Computed values

exchange reaction TaH2(CH3O)3(g) + AlH3(g) → TaH3(CH3O)2(g) + AlH2(CH3O)(g) by ωB97X-D3(BJ) → length of the first reactant's tantalum–oxygen bond undergoing reaction 1.88 Å, Ta–O Mayer bond order in the first reactant (reacting bond) 1.15, atomic charge of Ta in the first reactant from Hirshfeld population analysis 0.70 e, reacting Al-H bond distance in reactant 2 1.59 Å, Al-H Mayer BO (reacting bond, reactant 2) 0.95, net atomic charge of Al in the second reactant from Hirshfeld analysis 0.49 e
protolytic elimination of HF from TaF5 + CH3CH2OH to form Ta(CH3CH2O)F4 in the gas phase by ωB97X-D3(BJ) → newly formed Ta–O bond distance in product 1 1.83 Å, Ta–O Mayer bond order in the first product (new bond) 1.22, first product's Hirshfeld charge on tantalum 0.97 e, new H–F bond length in the second product 0.93 Å, Mayer bond order between the newly bonded H and F atoms in the second product 0.97
protonolysis channel of the gas-phase TaI5 + CH3CH(CH3)OH reaction leading to Ta(CH3CH(CH3)O)I4 + HI by ωB97X-D3(BJ) → newly formed Ta–O bond distance in product 1 1.83 Å, Ta–O Mayer bond order in the first product (new bond) 1.31, first product's Hirshfeld charge on tantalum 0.44 e, new H–I bond length in the second product 1.61 Å, Mayer bond order between the newly bonded H and I atoms in the second product 0.99
the gas-phase protolysis Ta(CH3O)2(OH)3 + H2O → Ta(CH3O)(OH)4 + CH3OH by ωB97X-D3(BJ) → newly formed Ta–O bond distance in product 1 1.92 Å, Ta–O Mayer bond order in the first product (new bond) 1.12, first product's Hirshfeld charge on tantalum 0.87 e, new H–O bond length in the second product 0.96 Å, Mayer bond order between the newly bonded H and O atoms in the second product 0.98